Computed values

Cu2HfGa (P63/mmc), (11-20) surface | BEEF-vdW, on RPBE's structures | adsorption energy of OH by BEEF-vdW: -1.69 eV | adsorption energy of Cl by BEEF-vdW: -2.06 eV | adsorption energy of Cl less that of OH by BEEF-vdW: -0.37 eV
Dy1 Mg5 Sb4(0001) surface (P-3m1) | BEEF-vdW, on RPBE's structures | adsorption energy of OH by BEEF-vdW: -2.04 eV | adsorption energy of Cl by BEEF-vdW: -2.52 eV | adsorption energy of Cl less that of OH by BEEF-vdW: -0.48 eV
Cu1 Fe2 Pd6(010) surface (Fmmm) | BEEF-vdW, on RPBE's structures | adsorption energy of OH by BEEF-vdW: 0.49 eV